We ran rSCAN on beta-tin Si (space group I41/amd) and found that its electronic DOS in a window of about ±0.2 eV centered on the Fermi energy is 0.331 states/eV per atom and its average vF is 13.11 10⁵ m/s.
When IrSn2 (space group Fm-3m) is calculated with DFT-PBE, the electronic DOS in a window of about ±0.2 eV centered on the Fermi energy is 0.470 states/eV per atom, the average vF is 7.191 10⁵ m/s, the Hill-averaged shear modulus GH is 33.60 GPa, the VRH Young's modulus is 91.68 GPa, the elastic modulus C11 is 163.6 GPa and the elastic modulus C12 is 87.17 GPa.
We ran revTPSS on ordered PbGe₀.₅Sn₀.₅ (space group P3m1, #156) and found that its electronic DOS in a window of about ±0.2 eV centered on the Fermi energy is 0.568 states/eV per atom and its average vF is 7.541 10⁵ m/s.
When ordered PtGe₀.₅Si₀.₅ (space group Pmn2₁, #31) (+1% (010) biaxial strain) is calculated with DFT-PBEsol, the electronic DOS in a window of about ±0.2 eV centered on the Fermi energy is 0.254 states/eV per atom.
When B2 ruthenium aluminide (space group Pm3̄m, #221) (+2.4% strain along the [001] axis, no transverse cell relaxation) is calculated with DFT-PBE, the electronic DOS in a window of about ±0.2 eV centered on the Fermi energy is 0.829 states/eV per atom, the average vF is 5.325 10⁵ m/s, the ΔE vs. the undeformed cell is 7.200 meV atom⁻¹ and the uniaxial stress (+ tensile, − compressive) is 7.042 GPa.
We ran revPBE on Hf₃WC₄ (space group Pm3̄m, #221) and found that its electronic DOS in a window of about ±0.2 eV centered on the Fermi energy is 0.291 states/eV per atom.
When LiZnAuSn (space group F4̄3m, #216) (4.5 GPa) is calculated with r2SCAN+SOC, the electronic DOS in a window of about ±0.2 eV centered on the Fermi energy is 0.203 states/eV per atom and the average vF is 10.59 10⁵ m/s.
When Ir₂PtPdSi₄ (space group Pm, #6) (-0.8% (001) biaxial strain) is calculated with optB86b-vdW, the electronic DOS in a window of about ±0.2 eV centered on the Fermi energy is 0.174 states/eV per atom.
We ran DFT-PBE on Ru₅Rh (space group C2/m, #12) (+2.4% (001) biaxial strain) and found that its electronic DOS in a window of about ±0.2 eV centered on the Fermi energy is 1.127 states/eV per atom.
We ran optB88-vdW on Mg₄VN₄ (space group P4̄3m, #215) (+1.2% (110) biaxial strain) and found that its electronic DOS in a window of about ±0.2 eV centered on the Fermi energy is 0.323 states/eV per atom, its spin polarisation near the Fermi level is 99.97 % and its highest spin moment of any atom is 1.010 μB.
When Na₂I₃ (space group R3̄c, #167) (8 GPa) is calculated with DFT-PBE, the electronic DOS in a window of about ±0.2 eV centered on the Fermi energy is 0.626 states/eV per atom.
When Sn₂CGe (space group P6̄m2, #187) is calculated with rev-vdW-DF2, the electronic DOS in a window of about ±0.2 eV centered on the Fermi energy is 0.665 states/eV per atom.
We ran r2SCAN+rVV10 on Rh (space group Fm-3m) and found that its electronic DOS in a window of about ±0.2 eV centered on the Fermi energy is 1.229 states/eV per atom, its average vF is 6.418 10⁵ m/s, its Hill-averaged shear modulus GH is 167.2 GPa, its VRH Young's modulus is 421.2 GPa, its elastic modulus C11 is 458.7 GPa and its elastic modulus C12 is 207.6 GPa. In experiments on it, the shear modulus is 147 GPa (fcc), the Young's modulus is 386.4 GPa (fcc), the C11 is 413 GPa (fcc, 300 K) and the C12 is 194 GPa (fcc, 300 K).
When Ge₃C (space group P3m1, #156) (under biaxial strain of +1.6% in the (0001) plane, other dimensions fixed) is calculated with DFT (LDA), the electronic DOS in a window of about ±0.2 eV centered on the Fermi energy is 0.188 states/eV per atom.
When ordered Cd₀.₅Hg₂.₅Sb₂ (space group P4̄2m, #111) is calculated with DFT (LDA) (remark: doubtful), the electronic DOS in a window of about ±0.2 eV centered on the Fermi energy is 0.429 states/eV per atom.
When C40 tantalum disilicide is calculated with LDA (VWN), the electronic DOS in a window of about ±0.2 eV centered on the Fermi energy is 0.367 states/eV per atom.
When Li₂Zn₂AlSb (space group R3m, #160) (+2% [0001] uniaxial strain) is calculated with rev-vdW-DF2, the electronic DOS in a window of about ±0.2 eV centered on the Fermi energy is 0.281 states/eV per atom.
We ran DFT (LDA) on PtSn₄ (space group Ccce, #68) (+0.75% (001) biaxial strain) and found that its electronic DOS in a window of about ±0.2 eV centered on the Fermi energy is 0.330 states/eV per atom, its ΔE vs. the undeformed cell is 0.946 meV atom⁻¹ and its average in-plane stress (tensile positive) is 0.979 GPa.
We ran DFT-PBEsol on PbReS₂Se₂ (space group P3m1, #156) (3 GPa) and found that its electronic DOS in a window of about ±0.2 eV centered on the Fermi energy is 0.879 states/eV per atom.
We ran DFT-r2SCAN on Ba₂TiRuO₆ (space group P4/mmm, #123) and found that its electronic DOS in a window of about ±0.2 eV centered on the Fermi energy is 0.144 states/eV per atom and its spin polarisation near the Fermi level is -83.20 %.
We ran DFT-PBEsol on Nb3Co3SnGeSi2 (space group Pm) (-1% uniaxial strain along [100]) and found that its electronic DOS in a window of about ±0.2 eV centered on the Fermi energy is 0.806 states/eV per atom, its ΔE vs. the undeformed cell is 0.226 meV atom⁻¹ and its uniaxial stress (+ tensile, − compressive) is -0.884 GPa.
When CrPC (space group R3̄m, #166) is calculated with DFT-r2SCAN, the electronic DOS in a window of about ±0.2 eV centered on the Fermi energy is 0.470 states/eV per atom.
When Fe₂CoMn₂ (space group I4mm, #107) is calculated with DFT (LDA), the electronic DOS in a window of about ±0.2 eV centered on the Fermi energy is 1.323 states/eV per atom, the spin polarisation near the Fermi level is 28.70 % and the highest spin moment of any atom is 2.244 μB.
We ran rSCAN on BiTiO₃ (space group R3m, #160) and found that its electronic DOS in a window of about ±0.2 eV centered on the Fermi energy is 0.672 states/eV per atom.